First-principles data

With DFT-LDA, we obtain for Hg3ZnSe2STe in Cm, #8 (remark: doubtful: it includes the strain energy of another functional's geometry) a mixing enthalpy with respect to R3m Hg3ZnS3Te and R3m Hg3ZnSe3Te of 2.228 meV atom⁻¹.